crystal  symmetry  theory  total (electronic + ionic) dielectric constant
SbBO3  P21/c  DFT (PBEsol)  26.5